DFT results

At the DFT (r2SCAN) level, YCoGe2 (space group Cmcm) shows an elastic compliance S11 at 0 K of 7.49 1/TPa, an elastic compliance S22 at 0 K of 8.55 1/TPa, an elastic compliance S33 at 0 K of 8.96 1/TPa, an elastic compliance S12 at 0 K of -1.98 1/TPa, an elastic compliance S13 at 0 K of -1.63 1/TPa and an elastic compliance S23 at 0 K of -4.40 1/TPa.
At the r2SCAN and r2SCAN+rVV10 level, monoclinic strontium selenide (Sr2Se3) (space group C2/c) shows a highest polar longitudinal optical phonon frequency of 218 cm-1.